Cd2SSe [R3m], (11-20) surface, 8.6 Å film by HSE06@PBE → calculated band gap 2.26 eV
Hf2Ta3 [C2/m], (110) surface, 8.8 Å film by PBEsol → calculated band gap 0.00 eV
Al₂NP [R3m, No. 160], (11-20) facet, film thickness 8.6 Å by HSE06+D3(BJ) → calculated band gap 1.43 eV
NbWS₄ [Pmma, No. 51] by LDA → calculated band gap 0.00 eV